formula, system, method, remark, result
Al0.5Ga0.5N/Al0.625Ga0.375N on AlN(0001), -, HSE06+SOC, -, electron barrier from the first layer into the second 0.170 eV; computed first layer's gap 4.367 eV; computed second layer's gap 4.692 eV
Si0.5Ge0.5/Ge(001) interface containing Na interstitials, 1.55×10¹⁴ per cm², HSE06 hybrid DFT, the alloy is an ordered stand-in, "energy relative to the main interface site (as an interstitial, in the interior of Ge) 0.06 eV; energy relative to the main interface site (as an interstitial, in the interface) 0.00 eV; energy relative to the main interface site (as an interstitial, in the interior of Si0.5Ge0.5) 0.02 eV"